Simulation summary

the gas-phase dissociation CuClBr → CuCl + Br
functional: r2SCAN-D4//ωB97X-D3(BJ)
remark: not checked against measurements; the double hybrid and the other functionals disagree
0 K bond dissociation energy: 2.79 eV

rutile titanium dioxide (P4_2/mnm), P interstitial
functional: HSE06 + a hydrogenic model with r2SCAN's band mass
remark: a lower state may be missing; an unsure finite-size correction; the host's gap is unsure; this method missed its lab check
(4+/5+) charge transition level above the VBM: 3.38 eV
(4+/5+) charge transition level below the CBM: 0.03 eV